DFT results

formula; space group; theory; shear modulus (Hill average) [GPa]; Young's modulus (Hill average) [GPa]; elastic constant C11 [GPa]; elastic constant C12 [GPa]; elastic constant C13 [GPa]; elastic constant C33 [GPa]
CdHg4S4Se; R3m; PET-MAD-S 1.6 (machine-learned potential); 13.01; 36.05; 71.90; 47.20; 38.76; 81.15